Simulation summary

Formula, Symmetry, System, Method, Remark, ΔV/V [%]
SbNiF6, "R-3, No. 148", at 1.5 GPa, r²SCAN, -, -6.672
ordered Sn1.5Si1.5C4, "R3m, No. 160", at 3 GPa, r²SCAN, -, -1.642
alpha-KrF2, -, at 2 GPa, HSE06+D3, -, -13.28
Y2CoNi4Si3 (yttrium cobalt nickel silicide), "P-4m2, No. 115", at 2 GPa, GGA-PBEsol, -, -1.265
ordered Ga0.625Al0.375Se0.625S0.375, "P3m1, No. 156", at 4.5 GPa, r2SCAN+D3(BJ), -, -9.470
Mn5Ir4, I4/mmm, at 3 GPa, GGA-PBEsol, not the ground state; doubtful, -1.333
Ba5V5O14, P-3m1, at 8 GPa, r²SCAN, -, -6.338
TaTi3Si4C8, R3m, at 2 GPa, r²SCAN, -, -1.006